DFT results

[DFT (r2SCAN)] Rb2AgNbO4 (I-42m, No. 121): hole mass (harmonic mean over directions) = 2.057 m_e, elastic constant C11 = 44.73 GPa, elastic constant C12 = 41.02 GPa, elastic constant C13 = 35.98 GPa, elastic constant C33 = 94.69 GPa
[DFT (r2SCAN)] MgSiAsP (I212121, No. 24): hole mass (harmonic mean over directions) = 0.318 m_e, shear modulus (Hill average) = 35.35 GPa, Young's modulus (Hill average) = 91.27 GPa, highest zone-centre vibration of the computed cell = 463.9 cm⁻¹, energy of mixing from MgSiP2 and MgSiAs2 in the I-42d structure = 5.284 meV/atom, Poisson's ratio (Hill average) = 0.291
[DFT (r2SCAN)] TlS3Cl (R3m, No. 160) (remark: doubtful): hole mass (harmonic mean over directions) = 2.792 m_e
[DFT (r2SCAN)] RbKCl2F2 (Cmcm, No. 63) (remark: doubtful): hole mass (harmonic mean over directions) = 3.305 m_e